[r2SCAN meta-GGA] tetragonal CrPdAl2 in P4/mmm, No. 123: plasma frequency = 3.56 eV, rms Fermi velocity = 4.86 ×10⁵ m/s, resistivity times mean free path = 20.3 ×10⁻¹⁶ Ω m², lowest plasma frequency = 3.39 eV, highest plasma frequency = 3.64 eV, resistivity times mean free path along best axis = 19.8 ×10⁻¹⁶ Ω m²
[r2SCAN meta-GGA] tetragonal ScPdZn in I4mm, No. 107: plasma frequency = 3.99 eV, rms Fermi velocity = 5.30 ×10⁵ m/s, resistivity times mean free path = 17.1 ×10⁻¹⁶ Ω m², lowest plasma frequency = 2.82 eV, highest plasma frequency = 4.46 eV, resistivity times mean free path along best axis = 14.1 ×10⁻¹⁶ Ω m²
[r2SCAN meta-GGA] hexagonal CaZnPb in P63/mmc, No. 194: plasma frequency = 1.52 eV, rms Fermi velocity = 5.65 ×10⁵ m/s, resistivity times mean free path = 128 ×10⁻¹⁶ Ω m², lowest plasma frequency = 0.78 eV, highest plasma frequency = 1.78 eV, resistivity times mean free path along best axis = 96.7 ×10⁻¹⁶ Ω m²
[r2SCAN meta-GGA] tetragonal Sc2RuSi2 in P4/mbm, No. 127: plasma frequency = 3.47 eV, rms Fermi velocity = 4.12 ×10⁵ m/s, resistivity times mean free path = 17.6 ×10⁻¹⁶ Ω m², lowest plasma frequency = 2.55 eV, highest plasma frequency = 4.81 eV, resistivity times mean free path along best axis = 10.1 ×10⁻¹⁶ Ω m²
[r2SCAN meta-GGA] tetragonal MgNbIr2 in P4/mmm, No. 123: plasma frequency = 6.53 eV, rms Fermi velocity = 6.16 ×10⁵ m/s, resistivity times mean free path = 7.96 ×10⁻¹⁶ Ω m², lowest plasma frequency = 6.04 eV, highest plasma frequency = 7.41 eV, resistivity times mean free path along best axis = 6.92 ×10⁻¹⁶ Ω m²
[r2SCAN meta-GGA] orthorhombic VRhIr2 in Cmcm, No. 63: plasma frequency = 4.82 eV, rms Fermi velocity = 5.50 ×10⁵ m/s, resistivity times mean free path = 12.2 ×10⁻¹⁶ Ω m², lowest plasma frequency = 4.52 eV, highest plasma frequency = 5.25 eV, resistivity times mean free path along best axis = 9.93 ×10⁻¹⁶ Ω m²
[r2SCAN meta-GGA] monoclinic SrZn2Si2 in P21/m, No. 11: plasma frequency = 3.45 eV, rms Fermi velocity = 7.91 ×10⁵ m/s, resistivity times mean free path = 37.2 ×10⁻¹⁶ Ω m², lowest plasma frequency = 1.43 eV, highest plasma frequency = 4.96 eV, resistivity times mean free path along best axis = 20.4 ×10⁻¹⁶ Ω m²
[r2SCAN meta-GGA] orthorhombic BaSrZn5 in Pnma, No. 62: plasma frequency = 2.73 eV, rms Fermi velocity = 4.05 ×10⁵ m/s, resistivity times mean free path = 29.6 ×10⁻¹⁶ Ω m², lowest plasma frequency = 1.90 eV, highest plasma frequency = 3.08 eV, resistivity times mean free path along best axis = 23.5 ×10⁻¹⁶ Ω m²
[r2SCAN meta-GGA] orthorhombic Ti5Si2Sb2 in Cmce, No. 64: plasma frequency = 1.75 eV, rms Fermi velocity = 1.83 ×10⁵ m/s, resistivity times mean free path = 32.4 ×10⁻¹⁶ Ω m², lowest plasma frequency = 1.64 eV, highest plasma frequency = 1.81 eV, resistivity times mean free path along best axis = 29.5 ×10⁻¹⁶ Ω m²
[r2SCAN meta-GGA] Cu4Au5Zn in P4/mmm: plasma frequency = 8.15 eV, rms Fermi velocity = 11.5 ×10⁵ m/s, resistivity times mean free path = 8.80 ×10⁻¹⁶ Ω m², lowest plasma frequency = 7.94 eV, highest plasma frequency = 8.25 eV, resistivity times mean free path along best axis = 8.24 ×10⁻¹⁶ Ω m²
[r2SCAN meta-GGA] orthorhombic CaRuSn2 in Cmcm, No. 63: plasma frequency = 4.14 eV, rms Fermi velocity = 5.38 ×10⁵ m/s, resistivity times mean free path = 15.8 ×10⁻¹⁶ Ω m², lowest plasma frequency = 2.79 eV, highest plasma frequency = 4.92 eV, resistivity times mean free path along best axis = 11.4 ×10⁻¹⁶ Ω m²
[r2SCAN meta-GGA] orthorhombic CaZn5 in Pnma, No. 62: plasma frequency = 3.75 eV, rms Fermi velocity = 5.05 ×10⁵ m/s, resistivity times mean free path = 20.1 ×10⁻¹⁶ Ω m², lowest plasma frequency = 3.06 eV, highest plasma frequency = 4.25 eV, resistivity times mean free path along best axis = 16.5 ×10⁻¹⁶ Ω m²
[r2SCAN meta-GGA] LaGdIn6 in P4/mmm: plasma frequency = 5.16 eV, rms Fermi velocity = 7.30 ×10⁵ m/s, resistivity times mean free path = 14.7 ×10⁻¹⁶ Ω m², lowest plasma frequency = 5.14 eV, highest plasma frequency = 5.20 eV, resistivity times mean free path along best axis = 14.6 ×10⁻¹⁶ Ω m²
[r2SCAN meta-GGA] SrPtGa2Ge in Imm2: plasma frequency = 4.94 eV, rms Fermi velocity = 7.64 ×10⁵ m/s, resistivity times mean free path = 16.0 ×10⁻¹⁶ Ω m², lowest plasma frequency = 4.23 eV, highest plasma frequency = 5.38 eV, resistivity times mean free path along best axis = 14.1 ×10⁻¹⁶ Ω m²
[r2SCAN meta-GGA] CeCrOSe2 in C2/m: plasma frequency = 0.72 eV, rms Fermi velocity = 0.85 ×10⁵ m/s, resistivity times mean free path = 129 ×10⁻¹⁶ Ω m², lowest plasma frequency = 0.46 eV, highest plasma frequency = 0.97 eV, resistivity times mean free path along best axis = 82.7 ×10⁻¹⁶ Ω m²
[r2SCAN meta-GGA] monoclinic MgPdPt3 in P21/m, No. 11: plasma frequency = 2.83 eV, rms Fermi velocity = 2.42 ×10⁵ m/s, resistivity times mean free path = 18.2 ×10⁻¹⁶ Ω m², lowest plasma frequency = 2.62 eV, highest plasma frequency = 2.96 eV, resistivity times mean free path along best axis = 17.2 ×10⁻¹⁶ Ω m²
[r2SCAN meta-GGA] CaRhGe2 in Immm: plasma frequency = 3.24 eV, rms Fermi velocity = 3.92 ×10⁵ m/s, resistivity times mean free path = 20.3 ×10⁻¹⁶ Ω m², lowest plasma frequency = 2.18 eV, highest plasma frequency = 4.28 eV, resistivity times mean free path along best axis = 13.7 ×10⁻¹⁶ Ω m²
[r2SCAN meta-GGA] tetragonal Ti4VGa5 in P4/mmm, No. 123: plasma frequency = 3.23 eV, rms Fermi velocity = 3.38 ×10⁵ m/s, resistivity times mean free path = 17.3 ×10⁻¹⁶ Ω m², lowest plasma frequency = 2.52 eV, highest plasma frequency = 3.53 eV, resistivity times mean free path along best axis = 14.6 ×10⁻¹⁶ Ω m²
[r2SCAN meta-GGA] orthorhombic Sr2Mg5Ag4 in Immm, No. 71: plasma frequency = 4.77 eV, rms Fermi velocity = 6.74 ×10⁵ m/s, resistivity times mean free path = 15.5 ×10⁻¹⁶ Ω m², lowest plasma frequency = 3.95 eV, highest plasma frequency = 5.65 eV, resistivity times mean free path along best axis = 11.8 ×10⁻¹⁶ Ω m²
[r2SCAN meta-GGA] tetragonal Ca2Sn3 in P4/mbm, No. 127: plasma frequency = 4.13 eV, rms Fermi velocity = 6.88 ×10⁵ m/s, resistivity times mean free path = 20.8 ×10⁻¹⁶ Ω m², lowest plasma frequency = 3.41 eV, highest plasma frequency = 4.44 eV, resistivity times mean free path along best axis = 19.2 ×10⁻¹⁶ Ω m²
[r2SCAN meta-GGA] tetragonal ScNbRh2 in P4/mmm, No. 123: plasma frequency = 5.39 eV, rms Fermi velocity = 4.83 ×10⁵ m/s, resistivity times mean free path = 8.78 ×10⁻¹⁶ Ω m², lowest plasma frequency = 5.03 eV, highest plasma frequency = 6.04 eV, resistivity times mean free path along best axis = 7.62 ×10⁻¹⁶ Ω m²
[r2SCAN+rVV10] monoclinic AuGaTe4 in C2/m, No. 12: plasma frequency = 4.84 eV, rms Fermi velocity = 8.35 ×10⁵ m/s, resistivity times mean free path = 19.3 ×10⁻¹⁶ Ω m², lowest plasma frequency = 2.26 eV, highest plasma frequency = 5.99 eV, resistivity times mean free path along best axis = 13.5 ×10⁻¹⁶ Ω m²
[r2SCAN meta-GGA] cubic HfMoCo4 in F-43m, No. 216: plasma frequency = 2.64 eV, rms Fermi velocity = 1.94 ×10⁵ m/s, resistivity times mean free path = 14.7 ×10⁻¹⁶ Ω m², spin polarisation of current = -47 %
[r2SCAN meta-GGA] orthorhombic ZrCoAl4 in Pmma, No. 51: plasma frequency = 3.02 eV, rms Fermi velocity = 2.99 ×10⁵ m/s, resistivity times mean free path = 17.4 ×10⁻¹⁶ Ω m², lowest plasma frequency = 2.14 eV, highest plasma frequency = 3.64 eV, resistivity times mean free path along best axis = 12.2 ×10⁻¹⁶ Ω m²
[r2SCAN meta-GGA] monoclinic YSc12Zr5 in C2/m, No. 12: plasma frequency = 2.14 eV, rms Fermi velocity = 2.05 ×10⁵ m/s, resistivity times mean free path = 25.1 ×10⁻¹⁶ Ω m², lowest plasma frequency = 1.12 eV, highest plasma frequency = 2.49 eV, resistivity times mean free path along best axis = 18.5 ×10⁻¹⁶ Ω m²
[r2SCAN meta-GGA] cubic Hf6Ni16Si7 in Fm-3m, No. 225: plasma frequency = 2.04 eV, rms Fermi velocity = 2.01 ×10⁵ m/s, resistivity times mean free path = 26.5 ×10⁻¹⁶ Ω m²
[r2SCAN meta-GGA] PdVO4 in I41md: plasma frequency = 0.26 eV, rms Fermi velocity = 1.23 ×10⁵ m/s, resistivity times mean free path = 970 ×10⁻¹⁶ Ω m², lowest plasma frequency = 0.25 eV, highest plasma frequency = 0.28 eV, resistivity times mean free path along best axis = 812 ×10⁻¹⁶ Ω m²
[r2SCAN meta-GGA] monoclinic Ca2Au2In3Al in Cm, No. 8: plasma frequency = 4.33 eV, rms Fermi velocity = 7.47 ×10⁵ m/s, resistivity times mean free path = 21.3 ×10⁻¹⁶ Ω m², lowest plasma frequency = 3.76 eV, highest plasma frequency = 5.10 eV, resistivity times mean free path along best axis = 16.0 ×10⁻¹⁶ Ω m²
[r2SCAN+rVV10] orthorhombic ZrI2Br in Cmcm, No. 63: plasma frequency = 0.85 eV, rms Fermi velocity = 2.63 ×10⁵ m/s, resistivity times mean free path = 224 ×10⁻¹⁶ Ω m², lowest plasma frequency = 0.30 eV, highest plasma frequency = 1.37 eV, resistivity times mean free path along best axis = 101 ×10⁻¹⁶ Ω m²
[r2SCAN meta-GGA] tetragonal YCo2NiB in P4/mmm, No. 123: plasma frequency = 1.73 eV, rms Fermi velocity = 3.16 ×10⁵ m/s, resistivity times mean free path = 56.9 ×10⁻¹⁶ Ω m², lowest plasma frequency = 1.70 eV, highest plasma frequency = 1.79 eV, resistivity times mean free path along best axis = 50.7 ×10⁻¹⁶ Ω m²
[r2SCAN meta-GGA] orthorhombic TaRu2 in Pnma, No. 62: plasma frequency = 3.57 eV, rms Fermi velocity = 3.47 ×10⁵ m/s, resistivity times mean free path = 14.2 ×10⁻¹⁶ Ω m², lowest plasma frequency = 2.56 eV, highest plasma frequency = 4.02 eV, resistivity times mean free path along best axis = 11.1 ×10⁻¹⁶ Ω m²
[r2SCAN meta-GGA] LiMgAuSn in F-43m: plasma frequency = 3.93 eV, rms Fermi velocity = 9.02 ×10⁵ m/s, resistivity times mean free path = 31.3 ×10⁻¹⁶ Ω m²